Compound & Space group & Functional & Result \\
\hline
tetragonal GdIrSi3 & I4mm, No. 107 & r²SCAN & average QTAIM charge of Gd 1.64 e; average QTAIM charge of Ir -2.60 e; average QTAIM charge of Si 0.32 e \\
YMg5Pt6 & P2/m & r²SCAN & bare conduction-electron plasma energy E_p 5.70 eV; minimum unscreened plasma energy over polarizations 4.66 eV; lowest plasmon energy ħω_pl 15.51 eV; localized surface plasmon resonance quality factor −ε_1/ε_2 at 633 nm 0.52; solar energy absorption of an opaque layer 32 %; visible light transmission (VLT) through a 10 nm film 26 % \\
Sc5Al2As & I4/mcm & r²SCAN & partial DOS of Sc 3d states at E_F per eV and Sc atom 0.82; partial DOS of Al 3p states at E_F per eV and Al atom 0.16; partial DOS of As 4s states at E_F per eV and As atom 0.011; partial DOS of As 4p states at E_F per eV and As atom 0.037 \\
HfTi2InB & P4/mmm & r²SCAN & mean Bader atomic volume of hafnium 15.7 Å^3; mean Bader atomic volume of titanium 12.0 Å^3; mean Bader atomic volume of indium 29.9 Å^3; mean Bader atomic volume of boron 16.6 Å^3 \\
monoclinic CsRb3Ag2As2 & Pm, No. 6 & r²SCAN+rVV10 & electron effective mass along b 0.26 m_e; m_e* (10° from [10−1]) 0.48 m_e; m_e* (7° from [101]) 0.63 m_e \\
WOCl3 & P42/mnm & r²SCAN+U+rVV10 shifted to the HSE06 gap & ordinary refractive index at 589 nm 2.48; refractive index at 589 nm for light polarized along c 2.60 \\
RaSr3Co4O12 & P1 & HSE06 & computed E_g (direct) 2.77 eV; computed energy gap including spin-orbit interaction 2.71 eV \\
vuagnatite (CaAlSiO4(OH)) & - & r²SCAN & principal EFG component V_zz at the Ca site -2.81 ×10²¹ V/m²; Ca quadrupolar asymmetry parameter η_Q 0.12; Ca NQCC (absolute value) 2.78 MHz; highest nuclear quadrupole resonance frequency of calcium 0.594 MHz; principal EFG component V_zz at the Al site 2.50 ×10²¹ V/m²; Al quadrupolar asymmetry parameter η_Q 0.83 \\